Simulation summary

Sr₅Ge₂Sb (Fmmm), neutral point defect V_{Sr} (9-fold site), 32-atom cell by DFT-HSE06 → density of states within about 0.4 eV of the Fermi energy 0.226 states/eV per atom
ZrSnS₂Te₂ (P-3m1), neutral point defect Hᵢ, 24-atom cell by rev-vdW-DF2 → density of states within about 0.4 eV of the Fermi energy 0.490 states/eV per atom
Ti₂InS (R-3m), point defect Br_{S}, 25% Br by DFT-PBEsol → density of states within about 0.4 eV of the Fermi energy 0.823 states/eV per atom
Ba2SrMgO (P4/mmm) by DFT-PBEsol → density of states within about 0.4 eV of the Fermi energy 0.794 states/eV per atom
Zr₂AgIn (I4/mmm), point defect Mg_{In}, 1 in 8 by DFT-r2SCAN → density of states within about 0.4 eV of the Fermi energy 0.925 states/eV per atom
rutile VO₂ by rSCAN → density of states within about 0.4 eV of the Fermi energy 0.471 states/eV per atom, spin polarization around the Fermi energy 99.48 %, largest local spin magnetic moment μ_spin 1.116 μ_B
Ti₃WAl₂C₂ (P3m1), point defect Mo_{Ti} (site 2 of 3), 1 in 12 by DFT-HSE06 → density of states within about 0.4 eV of the Fermi energy 0.322 states/eV per atom
Ba₆PdAg₅ (C2/m), neutral point defect V_{Ag} (next to 4 Ag, 8 Ba and 2 Pd), 36-atom cell by DFT-PBEsol → density of states within about 0.4 eV of the Fermi energy 0.766 states/eV per atom
ScCuIn (P6₃/mmc), neutral point defect Scᵢ, 36-atom cell by DFT-HSE06 → density of states within about 0.4 eV of the Fermi energy 0.490 states/eV per atom
CoNi₂Cu (P4/mmm) by DFT-r2SCAN → density of states within about 0.4 eV of the Fermi energy 0.806 states/eV per atom, spin polarization around the Fermi energy -63.79 %, largest local spin magnetic moment μ_spin 2.006 μ_B
ordered Hf₀.₆Ti₀.₄Se₁.₈Te₀.₂ (P3m1), neutral point defect Te_{Ti} (next to 6 Se), 45-atom cell by mBEEF → density of states within about 0.4 eV of the Fermi energy 0.207 states/eV per atom
LuLaO2 (R-3m), neutral La vacancy, 28-atom cell by DFT (LDA) → density of states within about 0.4 eV of the Fermi energy 0.303 states/eV per atom